With detailed balance with unit sticking on r2SCAN+rVV10//rev-vdW-DF2, we obtain for CH3CH(CH3)NCHCH3 adsorbed on η2-CuAl(001) terminated by Al and Cu (axes b < c < a) (remark: the same calculation in rev-vdW-DF2 missed its lab check on binding energies) a log10 of the desorption rate constant in s⁻¹ at 200 °C of 1.1, a log10 of the desorption rate constant in s⁻¹ at 300 °C of 4.1 and a log10 of the desorption rate constant in s⁻¹ at 400 °C of 6.3.
Calculations on a vacancy–Si defect pair (V_Ga–Si_Ga) in gallium monophosphide (net charge 0, S = 1 spin state, roughly Cs-symmetric) with DD-PBE0 on HSE06 geometries (remark: such values missed their lab check; not corrected for spin contamination) yield a D_SS of -817 MHz and a magnitude of the transverse zero-field splitting from dipolar spin-spin coupling alone of 167 MHz.
Calculations on the reaction Si3H8(g) → Si3H7* + H* (dissociative adsorption) at two bonded surface atoms (bare Ge and bare Ge) on hydrogen-passivated germanium (110) surface outside the reaction site (periodic surface cell, 1.36 nm²) with r2SCAN+rVV10 yield a zero-point energy correction to the activation energy from the adsorbed state of -0.04 eV, a ZPE(TS) − ZPE(separated reactants) of -0.02 eV, a ΔZPE_ads before reaction of 0.02 eV and a ZPE correction to the reaction energy, separated reactants → product of 0.04 eV.
Calculations on a 2-atom palladium cluster supported on β-Si3N4(10-10) bearing 4.5 NH2 and 4.5 NH per square nanometre (lowest-energy isomer identified, without surface reaction) with r2SCAN+rVV10 (remark: this method missed its lab check; may include a change of the surface itself) yield an energy gain per atom on clustering of isolated adatoms (positive if clustering is favorable) of 0.25 eV and a detachment energy of one atom to an isolated adatom of 0.51 eV.
With G0W0@ωB97X-D3(BJ)//ωB97X-D3(BJ), we obtain for gaseous SiHBrI2 (name: bromodiiodosilane) (remark: not checked against measurements) an ionization energy of occupied level 9, counted from the highest, degenerate levels grouped of 21.4 eV, an ionization energy of occupied level 10, counted from the highest, degenerate levels grouped of 22.2 eV and an ionization energy of occupied level 11, counted from the highest, degenerate levels grouped of 24.8 eV.
Calculations on a Zn atom (neighbours O at 1.91, 1.95 and 1.99 Å; H at 1.64 Å; nearest metal Zn at 2.62 Å; 1.64 Å from the defect) at interstitial H (charge -1; as H on metal; nearest metals Zn at 1.6 Å, Zn at 1.7 Å, In at 3.3 Å, Zn at 3.5 Å and In at 3.6 Å) in amorphous In-Zn mixed oxide with a molar In-to-Zn ratio of 1:1 with r2SCAN ΔSCF (remark: not checked against measurements; a learned potential made the glass; usually not the lowest form at this charge; without the cell's charged background, about 0.2 eV higher per unit of positive charge) yield a ΔBE(Zn 2p) relative to the Zn mean in the defect-free film of -0.40 eV.
Calculations on a surface O atom (bonded to 4 Ga; 1.6 Å below the adsorbate-free surface's top heavy atom) beside reacted AlMe3 (split into C2H6Al (on Ga and O) and CH3 (on Ga)) on bare (010) face of beta-Ga2O3 (surface coverage 0.73 nm⁻²) with PBEsol ΔSCF on r2SCAN+rVV10 geometries (remark: its lab check passed, but had no case like this; the surface is metastable, as it has a lower form; other products may be lower) yield an E_B(O 1s) (adsorbate-free surface E_vac = 0, calibrated to one experimental line) of 536.92 eV and an O 1s core-level shift with respect to the substrate line of 0.49 eV.
With r2SCAN+rVV10 + harmonic transition-state theory on rescaled r2SCAN geometries and vibrations, we obtain for interstitial Ar diffusion in tetragonal titanium trialuminide (I4/mmm) (stable site: Ar in place of Al, Al pushed out, slowest path, the [001] direction) (remark: not checked against measurements; the lowest interstitial has a host atom off its site, which may take a high barrier to reach; in the undisturbed crystal it would dissolve less, bind to vacancies much more strongly and perhaps move faster; one saddle of the network is mostly a move of host atoms, with an assumed prefactor; most of the impurity would be trapped at vacancies, so a measured diffusivity would be lower; reaching this path from the most stable site may cost more) a log10 diffusivity (m²/s, T = 100 °C) of -32.4, a log10 diffusivity (m²/s, T = 400 °C) of -21.0, a log10 diffusivity (m²/s, T = 800 °C) of -15.8, a diffusion activation energy Q (from the slope of the Arrhenius plot at 400 °C) of 1.88 eV and a log10 D_0 (D_0 in m²/s, T = 400 °C) of -7.0.